DFT results

- Hf5Pt3 [P-4m2], +3% uniaxial strain along [001], other dimensions held: DFT (LDA) density of states within about 0.2 eV of the Fermi level 0.718 states/eV per atom, energy relative to the unstrained cell 17.48 meV/atom, uniaxial stress, positive in tension 10.05 GPa
- ScRuCo2C [P4/mmm], +1% biaxial strain in the (001) plane: optB88-vdW density of states within about 0.2 eV of the Fermi level 0.435 states/eV per atom, spin polarisation near the Fermi level -49.49 %, largest spin moment on one atom 0.546 μB, energy relative to the unstrained cell 3.247 meV/atom, mean in-plane stress, positive in tension 4.351 GPa
- WTa [Pmm2]: DFT-r2SCAN (remark: doubtful: the average over energy may be far from the value at the Fermi level itself, and can even change the other way) density of states within about 0.2 eV of the Fermi level 0.861 states/eV per atom
- Ru2WTi3 [P4/mmm]: DFT-HSE06 density of states within about 0.2 eV of the Fermi level 0.460 states/eV per atom
- In2AlMg [I-4m2], -3% biaxial strain parallel to (001): DFT-PBEsol density of states within about 0.2 eV of the Fermi level 0.415 states/eV per atom, mean Fermi velocity 12.74 10⁵ m/s, mean in-plane stress, positive in tension -1.045 GPa
- ordered Si0.5Ge0.125Sn0.375 [Pmm2], ε_biax = +1.6% in the (010) plane, all other strains zero: r2SCAN+SOC density of states within about 0.2 eV of the Fermi level 0.022 states/eV per atom, energy relative to the unstrained cell 6.639 meV/atom, mean in-plane stress, positive in tension 2.505 GPa
- Ga2YLaSi2 [P-3m1], in the LaYGa2Al2 lattice: BLYP density of states within about 0.2 eV of the Fermi level 0.358 states/eV per atom
- W2TaVC4 [R-3m]: r2SCAN+SOC density of states within about 0.2 eV of the Fermi level 0.472 states/eV per atom
- CuLuSi [P6_3mc], +2% biaxial strain parallel to (0001): mTASK density of states within about 0.2 eV of the Fermi level 0.112 states/eV per atom
- CuNi5 [P4/mmm]: PBEsol+SOC density of states within about 0.2 eV of the Fermi level 1.520 states/eV per atom, largest spin moment on one atom 0.638 μB, largest orbital moment on one atom, in size 0.048 μB
- MoP2 [C2/m], under 12 GPa pressure: DFT (LDA) density of states within about 0.2 eV of the Fermi level 0.185 states/eV per atom
- Lu2ZnC [P63/mmc], on the lattice of Sc2ZnC: DFT-r2SCAN density of states within about 0.2 eV of the Fermi level 0.792 states/eV per atom
- ZnLaSi [P-6m2]: DFT (LDA) density of states within about 0.2 eV of the Fermi level 0.909 states/eV per atom, mean Fermi velocity 2.890 10⁵ m/s
- TiWP2 [P-3m1]: SOGGA density of states within about 0.2 eV of the Fermi level 0.388 states/eV per atom, mean Fermi velocity 3.257 10⁵ m/s
- AlY3O [Pm-3m]: DFT-HSE06 density of states within about 0.2 eV of the Fermi level 0.413 states/eV per atom
- ordered Hf0.5Ti0.5Cu2In [P4/mmm]: AM05 density of states within about 0.2 eV of the Fermi level 0.411 states/eV per atom